DFT results

- monoclinic InGaAlN3 [Cm], point defect S_{N} (next to 3 Ga and 3 In), 8.33% S-doped, under +1.5% (11-20) epitaxial strain: optB88-vdW computed electronic gap between occupied and empty levels 0.000 eV
- rhombohedral ordered Ga1.5Al0.5O3 [R3], point defect N_{O} (site 1 of 2), 16.7% N doping: HSE06@PBE computed electronic gap between occupied and empty levels 2.042 eV, total spin magnetic moment of the cell 1 μB, highest spin moment of any atom 0.278 μB
- pyrite-type OsS2 [Pa-3], Ta substituting for Os, 25% Ta: DFT-PBE computed electronic gap between occupied and empty levels 0.000 eV
- triclinic Bi4Sb2Te9 [P-1], point defect Ge_{Sb}, 1 out of 4: rVV10 computed electronic gap between occupied and empty levels 0.000 eV
- monoclinic ordered Ge0.7Si0.3 [Cm]: GFN1-xTB (tight binding) computed electronic gap between occupied and empty levels 0.106 eV
- trigonal Al2NP [P3m1], point defect Se_{P}, 25% Se doping: DFT-PBEsol computed electronic gap between occupied and empty levels 0.000 eV
- BiSb3Se2Te4 [R3m], Sn substituting for Sb (site 3 of 3), 16.7% Sn: PBE+D3(BJ) computed electronic gap between occupied and empty levels 0.000 eV
- orthorhombic Ga5Al2Sb7 [Imm2], neutral point defect V_{Al}, 28-atom simulation cell: hybrid DFT (HSE06) computed electronic gap between occupied and empty levels 0.000 eV
- Mo2SSe3 [P3m1], P substituting for S (site 2 of 2), 1 in 6: optB88-vdW computed electronic gap between occupied and empty levels 0.000 eV
- orthorhombic InAlAsSb [Pmm2]: revPBE computed electronic gap between occupied and empty levels 0.118 eV
- rhombohedral ScN [R-3m], with +2% equibiaxial strain applied parallel to (111): DFT-PBEsol computed electronic gap between occupied and empty levels 0.000 eV
- orthorhombic ordered Si0.5Ge0.5 [Imm2], point defect Sn_{Ge}, 1 out of 16: GFN1-xTB (tight binding) computed electronic gap between occupied and empty levels 0.000 eV
- rhombohedral MnSe [R-3m], point defect Sb_{Se}, 1 out of 14: DFT-PBEsol computed electronic gap between occupied and empty levels 0.000 eV, computed largest energy gap near the Fermi level 0.285 eV; vs expt.: undoped MnSe (NaCl type, Fm-3m): band gap 2.5 eV
- chalcopyrite CuInSe2, point defect Sn_{In}, 1 out of 8: DFT (LDA) computed electronic gap between occupied and empty levels 0.000 eV
- InGaAs2 [P3m1], neutral As vacancy (next to 4 In), 32-atom cell: DFT-PBE computed electronic gap between occupied and empty levels 0.000 eV
- trigonal In3P2As [P3m1], neutral point defect As_{In} (next to 3 As and 1 P), 24-atom simulation cell: DFT-PBEsol computed electronic gap between occupied and empty levels 0.000 eV
- rhombohedral InGa2Al2As5 [R3m], point defect Sn_{Ga} (site 1 of 2), 16.7% Sn doping: DFT-PBE computed electronic gap between occupied and empty levels 0.000 eV
- trigonal GaAlSbBi [P3m1], point defect Pb_{Ga}, +0.75% biaxial strain in the (0001) plane (indexed on the ordered cell), 1 in 9: DFT-PBE computed electronic gap between occupied and empty levels 0.000 eV
- trigonal Mg6S2Se3Te [P3m1], point defect Cl_{Se} (site 1 of 3), 1 out of 12: r²SCAN0 computed electronic gap between occupied and empty levels 0.000 eV
- rhombohedral BiSb7 [R3m], neutral point defect Bi_{Sb} (site 3 of 3), 32-atom simulation cell: DFT (r2SCAN) computed electronic gap between occupied and empty levels 0.000 eV
- tetragonal ordered Mg0.5Cd0.5Se [I-42d], point defect Sb_{Se}, 1 out of 16: DFT-PBEsol computed electronic gap between occupied and empty levels 0.000 eV
- GeSiC2 [R3m], neutral Cu interstitial, 28-atom cell: DFT-PBE computed electronic gap between occupied and empty levels 0.000 eV
- rhombohedral La2FeAlO6 [R-3], neutral point defect V_{Al}, 40-atom simulation cell: r²SCAN+rVV10 (remark: not the ground state) computed electronic gap between occupied and empty levels 0.712 eV
- triclinic ordered Sb2Se1.5Te1.5 [P1]: DFT-PBE computed electronic gap between occupied and empty levels 0.170 eV
- WMoS2Te2 [P-6m2], neutral W vacancy, 24-atom cell: hybrid DFT (HSE06) (remark: doubtful: the moment doesn't fit the electron count, so bands are partly filled on this k-mesh) computed electronic gap between occupied and empty levels 0.000 eV, total spin magnetic moment of the cell 1 μB, highest spin moment of any atom 0.077 μB
- trigonal ordered Sn0.25Si0.75 [P3m1], point defect Al_{Sn}, 1 out of 9: r²SCAN+rVV10 computed electronic gap between occupied and empty levels 0.000 eV
- orthorhombic AgCuO [Cmme]: DFT (LDA) computed electronic gap between occupied and empty levels 0.173 eV
- tetragonal ordered AlSb0.25As0.75 [P-42m], point defect Si_{Al}, 12.5% Si-doped, under +1.5% (001) epitaxial strain: DFT-PBE computed electronic gap between occupied and empty levels 0.000 eV
- BAlSb2 [P-4m2], Zn substituting for B, 25% Zn: DFT-PBEsol computed electronic gap between occupied and empty levels 0.000 eV
- tetragonal Au2Pb [I4_1/amd], neutral point defect Pb_{Au}, -0.8% biaxial strain in the (001) plane, 24-atom supercell: DFT-PBEsol computed electronic gap between occupied and empty levels 0.000 eV
- monoclinic ordered In2S2.5Se0.5 [C2], neutral point defect Se_{S} (site 3 of 3), 40-atom simulation cell: DFT-PBE computed electronic gap between occupied and empty levels 0.160 eV
- gray Se, neutral point defect H_{i}, 27-atom simulation cell: PBE+D3 computed electronic gap between occupied and empty levels 0.000 eV